Computed values

1. monoclinic Ni2 O6 W1 [C2/c]: r2SCAN+U formation energy -1.31 eV per atom